Calculated properties

We ran evGW0 from r2SCAN on K2Sn2O3 (I213) and found that its smallest direct gap from eigenvalue self-consistent GW0 is 2.80 eV.

We ran r2SCAN+rVV10 on Cu6TeS2 (P1) and found that its calculated density is 6.51 g/cm^3 and its cohesion energy is 3.80 eV per atom.

When SrZnAs2 (P21/m, #11) is calculated with r2SCAN+rVV10, the shear modulus of elasticity is 34 GPa and the Young's modulus is 84 GPa.

We ran HSE06 on Bi12AuTa3O28 (P1, #1) and found that its magnetic moment is 0.00 μB per atom.